{"formula": "Ni3Cu2Ga", "sg": "Cmmm", "xc": "MS0", "density of states within about 0.2 eV of the Fermi energy [states/eV per atom]": 0.577}
{"formula": "Pd7Hg", "sg": "Fm-3m", "xc": "rSCAN", "remark": "doubtful", "density of states within about 0.2 eV of the Fermi energy [states/eV per atom]": 1.563}
{"formula": "V3Ag2", "sg": "I4/mmm", "xc": "PBEsol+SOC", "density of states within about 0.2 eV of the Fermi energy [states/eV per atom]": 0.806}
{"formula": "MoRuCo", "sg": "Amm2", "xc": "DFT (r2SCAN)", "density of states within about 0.2 eV of the Fermi energy [states/eV per atom]": 0.925}
{"formula": "CaIrInSn", "sg": "Cmc2_1", "case": "under 2 GPa pressure", "xc": "DFT (PBEsol)", "density of states within about 0.2 eV of the Fermi energy [states/eV per atom]": 0.455}
{"formula": "AgCS3", "sg": "R-3c", "xc": "DFT (r2SCAN)", "density of states within about 0.2 eV of the Fermi energy [states/eV per atom]": 0.405}
{"formula": "MnTeS2", "sg": "R-3m", "case": "+2% biaxial strain in the (0001) plane, other dimensions held", "xc": "DFT (PBEsol)", "density of states within about 0.2 eV of the Fermi energy [states/eV per atom]": 0.810, "⟨vF⟩ [10⁵ m/s]": 3.567, "electron spin polarization in an energy window around EF [%]": -34.28, "maximum atom-resolved spin moment [μB]": 2.178, "MAE per unit volume (positive for easy-axis anisotropy) [MJ/m³]": -0.717, "orbital magnetic moment of the most magnetic element [μB]": 0.009}
{"formula": "CrMn2Co", "sg": "Fm-3m", "case": "+2.4% biaxial strain in the (110) plane, other dimensions held", "xc": "DFT (PBEsol)", "remark": "doubtful", "density of states within about 0.2 eV of the Fermi energy [states/eV per atom]": 0.337, "⟨vF⟩ [10⁵ m/s]": 3.304, "electron spin polarization in an energy window around EF [%]": 23.26, "maximum atom-resolved spin moment [μB]": 2.526, "magnetocrystalline anisotropy energy E_MCA (positive favors an easy axis) [meV/atom]": -0.005, "MAE per unit volume (positive for easy-axis anisotropy) [MJ/m³]": -0.072}